We ran r2SCAN on r2SCAN+rVV10 geometries on a free-standing (101) film of 3 cation layers cut from tetragonal (P42/nmc) ZrO2 (indexed on a 3.6 × 3.6 × 5.2 Å cell, with 4 × (O replaced by 2 F) on each face per 45 Å² cell) (remark: not checked against measurements; it may have no barrier to the lower form; only metastable) and found that its surface energy (mean of both faces, relative to the crystal and free HF and H2O at 0 K) is -0.85 J m-2, its ΔE vs. bulk m-phase (P21/c) and free HF and H2O at 0 K is -324.8 meV per cation, its formation energy of the F-substituted slab from the clean slab and HF with loss of H2O, per O replaced by 2 F (negative if favourable) is -1.478 eV and its magnitude of the vacuum-level step across the film is 0.00 eV.
When a free-standing (100) film of 5 cation layers cut from polar orthorhombic (Pca21) HfO2 (polar axis c, bare) is calculated with LDA on r2SCAN+rVV10 geometries (remark: not checked against measurements), the surface energy (mean of both faces) is 1.90 J m-2, the energy difference E − E_m (m: bulk monoclinic P21/c phase) is 647.6 meV per cation, the E(parent bulk) − E(monoclinic P21/c bulk) is 48.6 meV per cation and the magnitude of the vacuum-level step across the film is 0.01 eV.